DFT results

Calculations on L11 PtCu with PBEsol yield a volume per atom of 13.4 A^3/atom.